Calculated properties

According to DFT-HSE06, MgZnPt6 [Fm-3m] has a mean density of states in a window of roughly ±0.4 eV centred on E_F of 0.637 states/eV per atom, a highest Gamma-point phonon wavenumber of the calculated cell of 284.6 cm-1 and an E_mix (ref. MgPt3 and ZnPt3, both Pm-3m) of 1.957 meV per atom. According to r2SCAN+SOC, Hf_Zn^{0} (site 3 of 3) in Hf6CuZn5 [C2/m] (24-atom cell) has a mean density of states in a window of roughly ±0.4 eV centred on E_F of 0.852 states/eV per atom. At the mBEEF level, Ta_Sc in ScAg3Al2 [P63/mmc] (1 in 6) shows a mean density of states in a window of roughly ±0.4 eV centred on E_F of 0.385 states/eV per atom. At the DFT-r2SCAN level, O_N (next to 2 Nb and 4 W) in NbW2CN2 [Amm2] (10% O) shows a mean density of states in a window of roughly ±0.4 eV centred on E_F of 0.344 states/eV per atom.